First-principles data

Hf2CrMn3 (#166), +1.5% uniaxial deformation along [1-100] by PBEsol => lowest zone-center optical phonon frequency (negative if imaginary) 143.7 cm-1
Al2Si2O7 (#12) by SevenNet-l3i5 (machine-learned potential) => lowest zone-center optical phonon frequency (negative if imaginary) 68.21 cm-1
ordered Cs0.4Li0.6At (#12), under biaxial strain of +2.4% in the (100) plane by PBEsol => lowest zone-center optical phonon frequency (negative if imaginary) 21.25 cm-1
HfNiCuIn (#216), under biaxial strain of -1% in the (001) plane by HSE06 => lowest zone-center optical phonon frequency (negative if imaginary) 132.2 cm-1